First-principles data

r2SCAN+rVV10 with HSE06 band edges gives a Sr substitutional on Ba in rocksalt BaTe (space group #225) (in the growth that favours it most) a formation energy ΔE_f with the Fermi level at the center of the bandgap of 0.01 eV.

r2SCAN+rVV10 with HSE06 band edges gives a Mg-on-Cd antisite in tetragonal ordered Mg₀.₅Cd₀.₅SnAs₂ (space group #82) (in the growth that favours it most) a formation energy ΔE_f with the Fermi level at the center of the bandgap of -0.03 eV.

r2SCAN with HSE06 band edges gives a S substitutional on Se in pyrite-type FeSe₂ (in the growth that favours it most) a formation energy ΔE_f with the Fermi level at the center of the bandgap of -0.27 eV.

r2SCAN with HSE06 band edges gives a Ge monovacancy in tetragonal ordered CaGe₀.₅Si₀.₅N₂ (space group #82) (in equilibrium with the phases into which the crystal would decompose) (remark: further charges may be stable) a formation energy ΔE_f with the Fermi level at the center of the bandgap of 5.16 eV.

r2SCAN with HSE06 band edges predicts that Li on La's site in Li5La5Si4N12 (space group P-4b2) (site 2d at 0 0.5 0.5, in the growth that favours it most) (remark: further charges may be stable) has a formation energy ΔE_f with the Fermi level at the center of the bandgap of 2.30 eV.

r2SCAN with HSE06 band edges gives an Al substitutional on Zn in rhombohedral ordered Cd₀.₂Zn₀.₈Se (space group #160) (site 3a at 0 0 0.2, in the growth that favours it most) a formation energy ΔE_f with the Fermi level at the center of the bandgap of -0.22 eV.

r2SCAN with HSE06 band edges predicts that a F substitutional on O in monoclinic Ag₂CO₃ (site 4f at 0.29 0.63 0.41, in equilibrium with the phases into which the crystal would decompose) (remark: further charges may be stable) has a formation energy ΔE_f with the Fermi level at the center of the bandgap of 1.70 eV.

r2SCAN+rVV10 with HSE06 band edges predicts that a Se monovacancy in monoclinic SbSe₂ (space group #12) (site 4i at 0.39 0 0.93, in the growth that favours it most) (remark: further charges may be stable) has a formation energy ΔE_f with the Fermi level at the center of the bandgap of 0.72 eV.

r2SCAN with HSE06 band edges predicts that a Bi-on-Ca antisite in monoclinic Bi₂CaO₄ (space group #15) (site 8f at 0.21 0.21 0.34, in the growth that favours it most) (remark: further charges may be stable) has a formation energy ΔE_f with the Fermi level at the center of the bandgap of -0.48 eV.

r2SCAN+rVV10 with HSE06 band edges predicts that interstitial Cu in MoO3-II (space group P21/m) (in equilibrium with the phases into which the crystal would decompose) (remark: further charges may be stable) has a formation energy ΔE_f with the Fermi level at the center of the bandgap of 0.66 eV.

r2SCAN with HSE06 band edges gives P on Si's site in reidite (ZrSiO4) (space group I41/a) (in the growth that favours it most) (remark: further charges may be stable) a formation energy ΔE_f with the Fermi level at the center of the bandgap of -0.23 eV.

r2SCAN with HSE06 band edges predicts that an As monovacancy in tetragonal Ga₃CuAs₂Se₂ (space group #115) (in the growth that favours it most) (remark: further charges may be stable) has a formation energy ΔE_f with the Fermi level at the center of the bandgap of 2.79 eV.

r2SCAN+rVV10 with HSE06 band edges predicts that a F substitutional on Se in monoclinic GeAsSe (space group #12) (in the growth that favours it most) has a formation energy ΔE_f with the Fermi level at the center of the bandgap of 1.00 eV.

r2SCAN with HSE06 band edges gives the Ge self-interstitial in cubic Ca₂Ge (in the growth that favours it most) (remark: further charges may be stable) a formation energy ΔE_f with the Fermi level at the center of the bandgap of 1.14 eV.

r2SCAN with HSE06 band edges predicts that a N substitutional on Te in orthorhombic SnPtTe (space group #29) (in the growth that favours it most) (remark: further charges may be stable) has a formation energy ΔE_f with the Fermi level at the center of the bandgap of 5.02 eV.

r2SCAN with HSE06 band edges predicts that a B monovacancy in rhombohedral KZn₂BO₃Cl₂ (space group #155) (in the growth that favours it most) has a formation energy ΔE_f with the Fermi level at the center of the bandgap of 4.69 eV.